Computed values

With DFT-r2SCAN, we obtain for Ca<sub>10</sub>O<sub>26</sub>P<sub>6</sub> [P-3, #147] a nearest neighbours (O–O) of 1.51 Å, a nearest neighbours (P–O) of 1.54 Å and a nearest neighbours (Ca–O) of 2.32 Å. With DFT-r2SCAN, we obtain for Al<sub>4</sub>GaRh<sub>5</sub> [P4/mmm, #123] an interband ε2 (3 eV) of 12 and an interband ε2 (5 eV) of 4.9.